BaGd2PdO5 (space group P4/mbm) / DFT (r2SCAN) / shear modulus μ: 65 GPa / elastic modulus: 170 GPa
Au2 Bi3 Pd1 (space group R3m) / DFT (r2SCAN) / shear modulus μ: 13 GPa / elastic modulus: 38 GPa
HgCdSe2 (space group P212121) / r²SCAN+rVV10 / shear modulus μ: 11 GPa / elastic modulus: 28 GPa
GdYb2SnN (space group P4/mmm) / DFT (r2SCAN) / shear modulus μ: 61.4 GPa / elastic modulus: 147 GPa
Cu1 Sn1 Y1 (space group P6₃/mmc) / DFT (r2SCAN) / shear modulus μ: 40 GPa / elastic modulus: 103 GPa
NaBeAs (space group P-6m2) / r²SCAN+rVV10 / shear modulus μ: 32.4 GPa / elastic modulus: 79.6 GPa
Mg1 O6 Sn1 Ti2 (space group R3̄) / DFT (r2SCAN) / shear modulus μ: 29 GPa / elastic modulus: 71 GPa
F6 Zn1 Zr1 (space group R3̄) / DFT (r2SCAN) / shear modulus μ: 22 GPa / elastic modulus: 43 GPa
Cs1 Cu3 O2 (space group P3̄m1) / DFT (r2SCAN) / shear modulus μ: 10 GPa / elastic modulus: 26 GPa
LiTe (space group P42/mnm), no spin / r²SCAN+rVV10 / shear modulus μ: 9 GPa / elastic modulus: 23 GPa
C2 Ir2 Sc1 (space group P3̄m1) / DFT (r2SCAN) / shear modulus μ: 86 GPa / elastic modulus: 231 GPa
Suzuki-type Na₆MgCl₈ / DFT (r2SCAN) / shear modulus μ: 15.1 GPa / elastic modulus: 37 GPa
B2 Co1 Cr1 (space group Pnma) / DFT (PBE) / shear modulus μ: 125 GPa / elastic modulus: 320 GPa
B1 Ga2 Hf3 Ta3 (space group P6̄2m), non-spin-polarized / DFT (r2SCAN) / shear modulus μ: 108 GPa / elastic modulus: 267 GPa
As2 Hf1 Li2 (space group P3̄m1) / DFT (r2SCAN) / shear modulus μ: 49.1 GPa / elastic modulus: 117 GPa
rock-salt ScP (space group Fm3̄m) / DFT (PBE) / shear modulus μ: 64 GPa / elastic modulus: 157 GPa